Simulation summary

crystal; symmetry; system; method; remark; ΔEf [eV atom⁻¹]
Al₂GaInBSb₅; Cm; -; HSE06; -; 0.0
CO2; P42/mnm; started as P41212; r²SCAN; doubtful: it includes the strain energy of another functional's geometry; -1.3
TaWCo3Cu; R3m; -; GGA-PBEsol; -; 0.0
Cu₂BaGe; P6₃/mmc; -; GGA-PBEsol; -; -0.3
GaMgLa; P6₃/mmc; -; r²SCAN; -; -0.5
Ni₃Tl₂Se₄; Fmmm; -; LDA; doubtful: it includes the strain energy of another functional's geometry; -0.3
AgCd₂RhMg₄; R3̄m; -; SevenNet-0 (machine-learned potential); -; -0.2
Mg3La2O6; R3m; -; SevenNet-l3i5 (machine-learned potential); -; -2.8
Bi₂Cu₂O₂SSe; P4mm; -; r2SCAN+D3(BJ); -; -0.8
Nb₃C₂; P4/mbm; -; LDA; doubtful: it includes the strain energy of another functional's geometry; -0.3
MnV₂; I4/mmm; -; MACE-MPA-0 (machine-learned potential); -; -0.2
Mo4Se2TeS5; Cm; -; r2SCAN+rVV10; -; -0.7
V2S3; R-3c; -; r²SCAN; -; -1.1
AlRhU; P6̄2m; -; GGA-PBEsol; -; -0.4
Cu2HgSiS4; Pmn21; -; GGA-PBEsol; -; -0.4
Sc2SiS; R-3m; -; RPA@r2SCAN; -; -1.4
Al₄PtRu₃; R3̄m; -; r²SCAN; -; -0.9
SnZrO₄; Pmm2; -; GGA-PBEsol; -; -2.6
Li₆AsBi; P6̄m2; -; RPA@r2SCAN; doubtful: it includes the strain energy of another functional's geometry; -0.7
NiFe₂Si; P4/mmm; -; GGA-PBEsol; -; -0.4
ordered Ba₁.₅Ca₀.₅CoO₄; P3̄m1; -; GGA-PBEsol; not the ground state; -2.1
InAg₂SeS₂; Cc; -; r²SCAN; -; -0.3
Ag2MnF6; C2/m; -; HSE06; doubtful: it includes the strain energy of another functional's geometry; -1.9
Ge₂Bi₂S₅; P3̄m1; -; r2SCAN+rVV10; -; -0.3